Computed values

HSE03+SOC predicts that WPtGe (Pnma, no. 62) (remark: doubtful: the cell's symmetry or starting geometry may have kept it from a lower structure) has a density of states within about 0.4 eV of the Fermi energy of 0.451 states/eV per atom.
rev-vdW-DF2 gives Mo$_{3}$VSe$_{3}$Te$_{5}$ (P3m1, no. 156) (at 3 GPa) a density of states within about 0.4 eV of the Fermi energy of 0.232 states/eV per atom, a spin polarization near the Fermi level of -15.42 % and a maximum spin magnetic moment on a single atom of 0.777 μB.